DFT results

PBEsol on r²SCAN+rVV10 geometries run on GdScO3 perovskite, (110)-oriented film under 0% biaxial strain, space group P-1, pseudocubic setting with a ≤ b (remark: not checked against measurements) finished: avg. Gd Born effective charge (BEC, aa component) = 4.05 e, mean gadolinium dynamical effective charge along the b axis = 3.51 e, site-averaged BEC of Gd along c = 4.05 e, avg. Sc Born effective charge (BEC, aa component) = 4.09 e, mean scandium dynamical effective charge along the b axis = 3.94 e, site-averaged BEC of Sc along c = 4.09 e